We ran r2SCAN meta-GGA on an O atom (bonded to 1 In, 1 Ga and 1 Zn at 1.82 to 2.18 Å) in amorphous InGaZnO4 of low density (5.53 g/cm³) (defect-free, quenched sample 8) (remark: such values missed their lab check; a learned potential made the glass) and found that its quadrupole coupling C_Q of ¹⁷O is 4.43 MHz and its field-gradient asymmetry η is 0.27.